## monoclinic hafnium dioxide in P21/c, monoclinic, As dopant on an O site (As_O), on the O site with 4 Hf neighbours at a mean 2.20 Å, net spin 1 μB at charge +4 and 0 μB at charge +3
HSE06 results
remark: it has rearranged away from the named sites; one charge is never the lowest (negative U); an unsure charge correction; the host also self-traps holes; such barriers missed their lab check, and real ones can be far lower
classical thermal barrier for hole capture from the 1D configuration-coordinate model, starting charge state +3: 0.11 eV
Marcus-theory energy barrier to hole capture, initial charge +3: 0.09 eV